According to DFT-r2SCAN, MgZr4O9 (C2/m) has a number of electrons in occupied 4d states per Zr atom of 1.7, a Zr 4d-band center vs. VBM (occupied states) of -3.18 eV, a number of electrons in occupied 2p states per O atom of 5.0 and an O 2p-band center vs. VBM (occupied states) of -2.14 eV.
At the DFT-r2SCAN level, Rh2VSi (I4/mmm) shows a number of electrons in occupied 4d states per Rh atom of 8.3, a band center ε_4d − EF of occupied Rh states of -3.45 eV, a number of electrons in occupied 3d states per V atom of 3.8, a band center ε_3d − EF of occupied V states of -2.28 eV, a number of electrons in occupied 3p states per Si atom of 2.9 and a band center ε_3p − EF of occupied Si states of -4.65 eV.